Calculated properties

We ran PET-OMat-S (machine-learned potential) on Co5O8 in F-43m and found that its lowest optical phonon frequency at Γ (imaginary shown as negative) is 198.5 cm^-1.
We ran EAM (force field) on NiPdTi2 in Pm (remark: doubtful) and found that its lowest optical phonon frequency at Γ (imaginary shown as negative) is 83.42 cm^-1.
We ran PET-OMat-S (machine-learned potential) on C2 Cd2 Hf1 V3 in No. 156 and found that its lowest optical phonon frequency at Γ (imaginary shown as negative) is 50.71 cm^-1.
We ran PET-OMat-S (machine-learned potential) on Cr2 Hf1 In1 in No. 123 (remark: not the ground state) and found that its lowest optical phonon frequency at Γ (imaginary shown as negative) is 112.9 cm^-1.
We ran PET-OMat-S (machine-learned potential) on MgSc2Ni in P4/mmm and found that its lowest optical phonon frequency at Γ (imaginary shown as negative) is 131.1 cm^-1.
We ran MACE-MPA-0 (machine-learned potential) on Nb7Si in I4/mmm and found that its lowest optical phonon frequency at Γ (imaginary shown as negative) is 80.44 cm^-1.
We ran PET-OMAD-S (machine-learned potential) on Mg5 Sn2 in No. 12 and found that its lowest optical phonon frequency at Γ (imaginary shown as negative) is 64.74 cm^-1.
We ran SevenNet-l3i5 (machine-learned potential) on Al1 Li2 O4 Sc1 in No. 166 and found that its lowest optical phonon frequency at Γ (imaginary shown as negative) is -175.6 cm^-1.
When Cr3 Nb7 in No. 12 is calculated with SevenNet-l3i5 (machine-learned potential) (remark: doubtful: it relaxed to a cell whose proportions differ from the given one's by over 8%), the lowest optical phonon frequency at Γ (imaginary shown as negative) is 75.93 cm^-1.
We ran GGA-PBEsol on Al2 Co5 Ni1 in No. 139 and found that its lowest optical phonon frequency at Γ (imaginary shown as negative) is 65.58 cm^-1.
When Ca3P2O8 in Cmce is calculated with PET-OMat-S (machine-learned potential), the lowest optical phonon frequency at Γ (imaginary shown as negative) is 81.98 cm^-1.
We ran MACE-MPA-0 (machine-learned potential) on Cd1 Nb1 O3 in No. 148 and found that its lowest optical phonon frequency at Γ (imaginary shown as negative) is 57.53 cm^-1.
When Pb1 Sn2 Te3 in No. 164 is calculated with GGA-PBEsol, the lowest optical phonon frequency at Γ (imaginary shown as negative) is 27.62 cm^-1.
When Ca1 In2 Pt4 Sn1 in No. 166 is calculated with r²SCAN (remark: doubtful: it relaxed to a cell whose proportions differ from the given one's by over 8%), the lowest optical phonon frequency at Γ (imaginary shown as negative) is 40.43 cm^-1.
We ran GGA-PBEsol on Co1 O2 Rb1 in No. 194 and found that its lowest optical phonon frequency at Γ (imaginary shown as negative) is 78.11 cm^-1.
We ran PET-OMat-S (machine-learned potential) on Gd1 In4 La3 in No. 123 and found that its lowest optical phonon frequency at Γ (imaginary shown as negative) is 42.69 cm^-1.
We ran WC on Cu2 La1 O4 Y1 in No. 164 and found that its lowest optical phonon frequency at Γ (imaginary shown as negative) is 35.64 cm^-1.
When Mo1 Nb1 in No. 44 is calculated with PET-OMAD-S (machine-learned potential), the lowest optical phonon frequency at Γ (imaginary shown as negative) is 97.27 cm^-1.
When FeRh7 in I4/mmm is calculated with GGA-PBEsol, the lowest optical phonon frequency at Γ (imaginary shown as negative) is 131.2 cm^-1.
We ran PET-OMat-S (machine-learned potential) on Al3 Co2 Pd1 Zr3 in No. 189 and found that its lowest optical phonon frequency at Γ (imaginary shown as negative) is 116.8 cm^-1.
When As1 P3 Sn4 in No. 221 is calculated with GGA-PBEsol, the lowest optical phonon frequency at Γ (imaginary shown as negative) is 52.60 cm^-1.
When C10H18Br2N4S2Sn in No. 2 (at p = 1.5 GPa) is calculated with rVV10 (remark: doubtful: the cells may differ in a second way, such as a distortion that only some of them made, so their differences needn't come from the stated change), the lowest optical phonon frequency at Γ (imaginary shown as negative) is -58.28 cm^-1.
We ran GGA-PBEsol on Ba1 Sr1 Zn2 in No. 160 and found that its lowest optical phonon frequency at Γ (imaginary shown as negative) is 60.99 cm^-1.
We ran GGA-PBEsol on Al6 As1 P3 Sb2 in No. 156 and found that its lowest optical phonon frequency at Γ (imaginary shown as negative) is 37.35 cm^-1.
When Ta2MoCoIr2Si3 in Amm2 is calculated with MACE-MPA-0 (machine-learned potential), the lowest optical phonon frequency at Γ (imaginary shown as negative) is 82.97 cm^-1.
We ran PET-MAD-S 1.6 (machine-learned potential) on Ir1 Ta1 Ti2 in No. 131 and found that its lowest optical phonon frequency at Γ (imaginary shown as negative) is 104.0 cm^-1.
When tetragonal YOF in No. 129 (lattice fixed to that of PuOF) is calculated with PET-OMat-S (machine-learned potential), the lowest optical phonon frequency at Γ (imaginary shown as negative) is -36.95 cm^-1.
We ran GFN1-xTB (tight binding) on Co2 Ni1 Si5 Ti1 in No. 156 and found that its lowest optical phonon frequency at Γ (imaginary shown as negative) is 57.27 cm^-1.
We ran rVV10 on Hf1 S2 Se2 V1 in No. 164 and found that its lowest optical phonon frequency at Γ (imaginary shown as negative) is 26.05 cm^-1.
We ran MACE-MPA-0 (machine-learned potential) on MnRhNi6 in Fmmm and found that its lowest optical phonon frequency at Γ (imaginary shown as negative) is 121.9 cm^-1.
We ran MACE-MPA-0 (machine-learned potential) on CaNi4Ga3 in R-3m and found that its lowest optical phonon frequency at Γ (imaginary shown as negative) is 71.58 cm^-1.
We ran GGA-PBEsol on C4 Ge1 Nb2 Ti1 in No. 156 and found that its lowest optical phonon frequency at Γ (imaginary shown as negative) is 83.68 cm^-1.